crystal; symmetry; case; method; theoretical band gap [eV]; measured
Ti2Ta2Co4Al5Ni3; Cm; -; r²SCAN; 0.00; -
trigonal mercury bromide (HgBr2); #164; isolated sheet, 4 layers; r2SCAN+rVV10; 2.10; bulk HgBr2 (Cmc21): band gap 3.5 eV (end member of Hg(BrxI1-x)2)
tetragonal Mg4CuZn intermetallic; #97; (100)-oriented surface, 6.5 Å film; HSE12s; 0.00; -
monoclinic Sb2S3; #11; isolated sheet, 3 layers; HSE06+D3(BJ); 1.54; bulk Sb2S3 (antimonite, Pnma): band gap 1.7 eV
SrAg5Se4; Immm; (100) surface, 8.4 Å film; LDA; 0.31; -
tetragonal tantalum molybdenum carbide (Ta3Mo3C4); #99; (110)-oriented surface, 4.4 Å film; GGA-PBEsol; 0.00; -
cubic vanadium aluminum selenide (V4AlSe8); #216; (001)-oriented surface, 15.1 Å film; PBEsol+DMFT; 0.00; -
tetragonal ordered GaAs0.8Sb0.2(100) surface; #82; 9.1 Å film; HSE; 1.40; -
hexagonal Hf2CSi; #194; -; HISS; 0.00; -
tetragonal strontium nickel hydride (Sr2NiH5); #107; -; GGA-PBEsol; 0.00; -
tetragonal TiNb2Ga2 intermetallic; #127; (101)-oriented surface, 12.4 Å film; r2SCAN+SOC; 0.00; -
Ag4SiSe4; Cm; -; vdW-DF-cx; 0.23; -
Ba4IrCuZn2; P-6m2; (11-20) surface, 11.1 Å film; GAM; 0.00; -
tetragonal iridium copper oxide (Ir2CuO6); #136; (100)-oriented surface, 4.5 Å film; HISS; 0.00; -
monoclinic barium scandium copper selenide (BaScCuSe3); #11; -; r²SCAN; 0.62; -
monoclinic CuScSSe(001) surface; #12; 11.7 Å film; HSE; 2.02; -
monoclinic Hf2Ni2Zn3 intermetallic; #12; (001)-oriented surface, 11.6 Å film; TASK; 0.00; -
tetragonal Al5NP4; #82; -; PBE0; 2.90; -
1T-Ta2CS2; -; isolated sheet, 2 layers; HSE06+D3(BJ); 0.00; -
monoclinic titanium molybdenum carbide (Ti3MoC4); #12; -; r²SCAN; 0.00; -
orthorhombic Mn3Ga2Al intermetallic; #65; (010)-oriented surface, 11.4 Å film; LDA; 0.00; -
tetragonal Hf2Au3 intermetallic; #129; (100)-oriented surface, 3.5 Å film; HSE; 0.00; -
ZrRhAs; F-43m; (110) surface, 4.3 Å film; HSE; 0.86; -
L12 Ni3Mn(311) surface; -; 4.2 Å film; HISS; 0.00; bulk Ni3Mn (ordered fcc, Pm-3m): band gap 0 eV (metallic, no gap)
Ca4N2ClI; R-3m; (11-20) surface, 5.5 Å film; HSE; 1.32; -
tetragonal Ti3WIr2 intermetallic; #123; -; rev-vdW-DF2; 0.00; -
triclinic GaAgP2SeS5; #1; -; LDA; 0.91; -
cubic LiNbFeSn intermetallic; #216; (110)-oriented surface, 4.3 Å film; PBEsol+DMFT; 0.00; -
orthorhombic barium indium germanide (Ba3In2Ge2); #71; (010)-oriented surface, 10.1 Å film; BEEF-vdW; 0.00; -
orthorhombic potassium barium bismuth oxide (KBa2BiO5); #71; -; HSE; 3.08; -
trigonal Zn3S2Se(11-20) surface; #156; 7.7 Å film; GGA-PBEsol; 2.26; -
tetragonal Pd3CuGa2 intermetallic; #123; (110)-oriented surface, 6.6 Å film; HSE; 0.00; -